First-principles data

Q: What does r²SCAN+rVV10 give for CaAu₄Bi₂ [R3̄m]?
A: The calculated bandgap is 0.00 eV.

Task: estimate the PBEsol+D3 result for corundum-type indium sesquioxide [R3̄c].
Answer: calculated bandgap 1.15 eV
In the lab, In2O3 (R-3c) shows a band gap of 3.0 eV (corundum type, approximate).

Q: What does hybrid DFT (HSE06) give for Hf₂S₂TeSe [Imm2] (using the Re₂S₂TeSe cell parameters)?
A: The calculated bandgap is 0.00 eV.

Q: What does DFT (PBEsol) give for La2Cu3ZnSn4 [P-4m2] (+1.5% biaxial strain in the (001) plane, other dimensions held)?
A: The calculated bandgap is 0.00 eV.

Task: estimate the WC result for anhydrous copper nitroprusside (FeCuC₅N₆O) (ε_biax = -0.8% in the (110) plane).
Answer: calculated bandgap 0.91 eV

Task: estimate the DFT (r2SCAN) result for carbon ditelluride [P4₂/mnm].
Answer: calculated bandgap 0.88 eV

Task: estimate the revM06 result for Li₂HgGeS₃Se [P1] (P1 ordering, 67% unlike pairs).
Answer: calculated bandgap 4.56 eV

Task: estimate the HSEsol result for InSbSe₂ [R3m].
Answer: calculated bandgap 0.43 eV

Task: estimate the MS-B86bl result for Ruddlesden–Popper Sr3V2O7 [I4/mmm] (at 1.5 GPa).
Answer: calculated bandgap 0.00 eV

Task: estimate the hybrid DFT (HSE06) result for Al₄SiO₈ [C2/m] (ε_biax = -3.6% in the (001) plane).
Answer: calculated bandgap 7.20 eV
In experiments on unstrained Al4SiO8 (mullite, Pbam), the band gap is 7.7 eV (single crystal, 2:1-mullite).

Q: What does hybrid DFT (HSE06) give for Ba₃ZnSe₄ [R3̄c] (-0.8% uniaxial deformation along [0001])?
A: The calculated bandgap is 2.70 eV.

Task: estimate the MGGAC result for C₉H₅N [P1̄].
Answer: calculated bandgap 3.33 eV

Task: estimate the hybrid DFT (HSE06) result for LaTiTaO₆ [P3̄1c].
Answer: calculated bandgap 5.26 eV

Q: What does MVS give for Ag2AlGaS4 [I-42m]?
A: The calculated bandgap is 2.07 eV.

Task: estimate the RS-DDH result for MgCd5Te6 [C222].
Answer: calculated bandgap 1.68 eV

Task: estimate the DFT-LDA result for Li₅PSe [P4/mmm].
Answer: calculated bandgap 1.30 eV